We ran DFT (PBE) on NiPt6Ge (No. 123) (remark: doubtful: it includes the strain energy of another functional's geometry) and found that its enthalpy of formation is -0.1 eV per atom.

We ran DFT (PBEsol) on BaCaTiSnO6 (No. 82) (remark: doubtful: it includes the strain energy of another functional's geometry) and found that its enthalpy of formation is -2.7 eV per atom.

When Li2Pt4BiAsO8 (P4mm) is calculated with r2SCAN meta-GGA (remark: doubtful: it includes the strain energy of another functional's geometry), the enthalpy of formation is -1.1 eV per atom.

When CdMnSe2 (No. 156) is calculated with SevenNet-0 (machine-learned potential), the enthalpy of formation is -0.5 eV per atom.

When Sn2GeSi5 (No. 35) is calculated with DFT-LDA (remark: doubtful: it includes the strain energy of another functional's geometry), the enthalpy of formation is 0.1 eV per atom.

When NaBiTi2O6 (No. 123) is calculated with r2SCAN meta-GGA, the enthalpy of formation is -2.6 eV per atom.

When TiMoPt3Co3 (No. 115) is calculated with revTPSS (remark: doubtful: it includes the strain energy of another functional's geometry), the enthalpy of formation is -0.3 eV per atom.

We ran DFT (PBE) on Pt4NiAl5 (No. 156) and found that its enthalpy of formation is -0.7 eV per atom.

When FeBiO3 (No. 221) is calculated with DFT (PBE), the enthalpy of formation is -1.0 eV per atom.

When Sn2Ge3Si7 (No. 156) is calculated with r2SCAN meta-GGA, the enthalpy of formation is 0.1 eV per atom.

We ran DFT (PBEsol) on Ge5Sn3 (No. 25) and found that its enthalpy of formation is 0.0 eV per atom.

We ran r2SCAN meta-GGA on HfTaTi2Si4 (No. 47) and found that its enthalpy of formation is -0.4 eV per atom.